DFT results

Calculations on monoclinic SiP2O7 with r²SCAN yield a clamped-ion dielectric permittivity ε(∞) of 2.58, an ε_ionic of 3.41, an index of refraction (n) of 1.61, a Δn of 0.006, a reflectivity below the band gap of 0.054 and an electronic polarizability volume of 9.15 Å³ per formula unit.
Calculations on TiBr2 [P-3m1] with HSE06 yield a clamped-ion dielectric permittivity ε(∞) of 3.79, an index of refraction (n) of 1.95, a Δn of 0.221, a reflectivity below the band gap of 0.103 and an electronic polarizability volume of 9.38 Å³ per formula unit.
Calculations on BaLaAgTe3 [P21/m] with HSE06 yield a clamped-ion dielectric permittivity ε(∞) of 6.84, an index of refraction (n) of 2.61, a Δn of 0.162, a reflectivity below the band gap of 0.200 and an electronic polarizability volume of 33.7 Å³ per formula unit.
Calculations on BaLa2BeO5 [P2_1/c] with HSE06 yield a clamped-ion dielectric permittivity ε(∞) of 4.13, an index of refraction (n) of 2.03, a Δn of 0.033, a reflectivity below the band gap of 0.116 and an electronic polarizability volume of 15.5 Å³ per formula unit.
Calculations on BaSiO3 [R-3m] with r²SCAN yield a clamped-ion dielectric permittivity ε(∞) of 3.66, an ε_ionic of 20.1, an index of refraction (n) of 1.91, a Δn of 0.021, a reflectivity below the band gap of 0.098 and an electronic polarizability volume of 6.65 Å³ per formula unit. Experimentally, BaSiO3 (P212121) has a refractive index of 1.67.
Calculations on BaSr3Ti4O12 [I4mm] with HSE06 yield a clamped-ion dielectric permittivity ε(∞) of 4.98, an index of refraction (n) of 2.23, a Δn of 0.048, a reflectivity below the band gap of 0.145 and an electronic polarizability volume of 33.2 Å³ per formula unit.
With HSE06, we obtain for BaAg2F8 [I-4] a clamped-ion dielectric permittivity ε(∞) of 2.66, an index of refraction (n) of 1.63, a Δn of 0.168, a reflectivity below the band gap of 0.057 and an electronic polarizability volume of 14.5 Å³ per formula unit.
With HSE06, we obtain for Mg2Cr3TiS8 [R-3m] a clamped-ion dielectric permittivity ε(∞) of 6.63, an index of refraction (n) of 2.57, a Δn of 0.009, a reflectivity below the band gap of 0.194 and an electronic polarizability volume of 41.8 Å³ per formula unit.
Calculations on Gd3BiO7 [P-1] with r2SCAN and HSE06 yield a clamped-ion dielectric permittivity ε(∞) of 4.32, an ε_ionic of 13.8, an index of refraction (n) of 2.08, a Δn of 0.052, a reflectivity below the band gap of 0.123 and an electronic polarizability volume of 19.8 Å³ per formula unit.
Calculations on NaAgO [I4/mmm] with HSE06 yield a clamped-ion dielectric permittivity ε(∞) of 3.84, an index of refraction (n) of 1.96, a Δn of 0.199, a reflectivity below the band gap of 0.105 and an electronic polarizability volume of 5.93 Å³ per formula unit.
With HSE06, we obtain for La3Si2O7Cl3 [P2_1] a clamped-ion dielectric permittivity ε(∞) of 3.45, an index of refraction (n) of 1.86, a Δn of 0.030, a reflectivity below the band gap of 0.090 and an electronic polarizability volume of 26.3 Å³ per formula unit.
With HSE06, we obtain for TiVO3 [R-3] a clamped-ion dielectric permittivity ε(∞) of 7.72, an index of refraction (n) of 2.78, a Δn of 0.268, a reflectivity below the band gap of 0.221 and an electronic polarizability volume of 8.66 Å³ per formula unit.
With r²SCAN, we obtain for Bi(SO3)F [P2_1/m] a clamped-ion dielectric permittivity ε(∞) of 3.32, an ε_ionic of 13.8, an index of refraction (n) of 1.82, a Δn of 0.215, a reflectivity below the band gap of 0.085 and an electronic polarizability volume of 10.8 Å³ per formula unit.
With r²SCAN, we obtain for KInP2S7 [C2] a clamped-ion dielectric permittivity ε(∞) of 4.51, an index of refraction (n) of 2.12, a Δn of 0.296, a reflectivity below the band gap of 0.129, an electronic polarizability volume of 36.3 Å³ per formula unit and an ωLO,max of 631 cm-1.
Calculations on GdFeO3 [Pnma] with r2SCAN+U and HSE06 yield a clamped-ion dielectric permittivity ε(∞) of 5.12, an ε_ionic of 20.4, an index of refraction (n) of 2.26, a Δn of 0.041, a reflectivity below the band gap of 0.150 and an electronic polarizability volume of 7.97 Å³ per formula unit.
With r2SCAN and HSE06, we obtain for popovite (Cu5O2(AsO4)2) a clamped-ion dielectric permittivity ε(∞) of 3.93, an ε_ionic of 5.53, an index of refraction (n) of 1.98, a Δn of 0.180, a reflectivity below the band gap of 0.108 and an electronic polarizability volume of 23.1 Å³ per formula unit.
With r²SCAN, we obtain for MgSeO3·2H2O [P21/c] a clamped-ion dielectric permittivity ε(∞) of 2.69, an ε_ionic of 3.17, an index of refraction (n) of 1.64, a Δn of 0.062, a reflectivity below the band gap of 0.059 and an electronic polarizability volume of 9.16 Å³ per formula unit.
With HSE06, we obtain for CuPdF4 [P2_1/c] a clamped-ion dielectric permittivity ε(∞) of 2.81, an index of refraction (n) of 1.68, a Δn of 0.196, a reflectivity below the band gap of 0.064 and an electronic polarizability volume of 7.04 Å³ per formula unit.
With r²SCAN, we obtain for Mg3NF3 [Pm-3m] a clamped-ion dielectric permittivity ε(∞) of 2.63, an ε_ionic of 5.52, an index of refraction (n) of 1.62, a Δn of 0.000, a reflectivity below the band gap of 0.056 and an electronic polarizability volume of 6.25 Å³ per formula unit.
With HSE06, we obtain for Mg2P2Se6 [R-3] a clamped-ion dielectric permittivity ε(∞) of 5.84, an index of refraction (n) of 2.42, a Δn of 0.422, a reflectivity below the band gap of 0.172 and an electronic polarizability volume of 35.2 Å³ per formula unit.
Calculations on Sc2HfVO6 [R3] with HSE06 yield a clamped-ion dielectric permittivity ε(∞) of 4.38, an index of refraction (n) of 2.09, a Δn of 0.050, a reflectivity below the band gap of 0.125 and an electronic polarizability volume of 14.9 Å³ per formula unit.
Calculations on TlCu2O2 [Imma] with HSE06 yield a clamped-ion dielectric permittivity ε(∞) of 7.09, an index of refraction (n) of 2.66, a Δn of 0.345, a reflectivity below the band gap of 0.206 and an electronic polarizability volume of 12.0 Å³ per formula unit.
With r2SCAN and r2SCAN+rVV10, we obtain for BiSe2 [C2/m] a clamped-ion dielectric permittivity ε(∞) of 15.4, an ε_ionic of 33.5, an index of refraction (n) of 3.93, a Δn of 0.690, a reflectivity below the band gap of 0.353 and an electronic polarizability volume of 16.6 Å³ per formula unit.
With r²SCAN, we obtain for UOF4 [R3m] a clamped-ion dielectric permittivity ε(∞) of 2.57, an index of refraction (n) of 1.60, a Δn of 0.037, a reflectivity below the band gap of 0.054, an electronic polarizability volume of 8.00 Å³ per formula unit and an ωLO,max of 924 cm-1.